formula	space group	system	functional	result
ordered ZnS<sub>0.5</sub>Se<sub>0.5</sub>	I-42d, No. 122	(110) plane strained biaxially by +1%	r2SCAN-L	ΔE vs. the undeformed cell 1.814 meV per atom; mean in-plane stress (negative in compression) 1.375 GPa
Ba2CuAgCd2S5	Cm	+0.75% biaxial strain in the (001) plane	r²SCAN	ΔE vs. the undeformed cell 0.766 meV per atom; mean in-plane stress (negative in compression) 0.693 GPa
chalcopyrite CuBSe<sub>2</sub>	I-42d, No. 122	-4.5% uniaxial deformation along [001], cell otherwise fixed	PBEsol+D3	ΔE vs. the undeformed cell 14.29 meV per atom; applied uniaxial stress (σ > 0 for tension) -6.630 GPa
SnSi7	R3	+1.5% biaxial strain in the (0001) plane	DFT-LDA	ΔE vs. the undeformed cell 3.967 meV per atom; mean in-plane stress (negative in compression) 2.283 GPa
Lu<sub>10</sub>CuAu	I4/mmm, No. 139	+1.2% uniaxial deformation along [001]	PET-OMAD-S (machine-learned potential)	ΔE vs. the undeformed cell 0.436 meV per atom; applied uniaxial stress (σ > 0 for tension) 0.482 GPa
chalcopyrite CdGeP<sub>2</sub>	I-42d, No. 122	+1% biaxial (001) strain at constant perpendicular cell length	DFT-LDA	ΔE vs. the undeformed cell 2.136 meV per atom; mean in-plane stress (negative in compression) 1.681 GPa
LiAuH<sub>2</sub>	R-3m, No. 166	+1.5% uniaxial deformation along [0001]	optB88-vdW	ΔE vs. the undeformed cell 0.709 meV per atom; applied uniaxial stress (σ > 0 for tension) 1.440 GPa
ordered In<sub>0.5</sub>Al<sub>0.5</sub>P	R3m, No. 160	+3% biaxial (11-20) strain at constant perpendicular cell length	DFT-LDA	ΔE vs. the undeformed cell 22.45 meV per atom; mean in-plane stress (negative in compression) 5.030 GPa
Sb<sub>2</sub>S<sub>2</sub>Se	R-3m, No. 166	(0001) plane strained biaxially by -1.5%	PET-MAD-S 1.6+D3(BJ) (machine-learned potential)	ΔE vs. the undeformed cell 2.696 meV per atom; mean in-plane stress (negative in compression) -1.168 GPa
AgCuSb	F-43m, No. 216	(001) plane strained biaxially by -4.5%	PET-OMAD-S (machine-learned potential)	ΔE vs. the undeformed cell 19.99 meV per atom; mean in-plane stress (negative in compression) -3.889 GPa
Ga<sub>3</sub>NP<sub>2</sub>	Imm2, No. 44	(001) plane strained biaxially by -0.8%	GGA-PBEsol	ΔE vs. the undeformed cell 1.121 meV per atom; mean in-plane stress (negative in compression) -1.308 GPa
H4PbNCl3	R3	+1.12% shear strain between [1-100] and [0001]	CHGNet 0.3.0+D3(BJ) (machine-learned potential)	ΔE vs. the undeformed cell 0.049 meV per atom; σ<sub>shear</sub> 0.067 GPa